low-density a-InGaZnO$_{4}$ (ρ = 4.75 g/cm³), Ga atom (neighbours O at 1.82, 1.83, 1.86 and 1.92 Å; nearest metal In at 2.97 Å; 4.2 Å from the defect) at an O vacancy (charge +1; the missing O was bonded to 1 In, 1 Ga and 1 Zn; nearest metals In at 1.7 Å, Zn at 1.9 Å, Ga at 2.7 Å, Zn at 2.9 Å and Zn at 3.6 Å); HSE06 on r2SCAN geometries (remark: a learned potential made the glass; this form is never the stable one in HSE06); local s spin magnetization inside the PAW sphere: 0.004 electrons; p-projected spin density integrated over the atomic PAW sphere: 0.005 electrons; d-projected spin population within the atomic PAW sphere: 0.001 electrons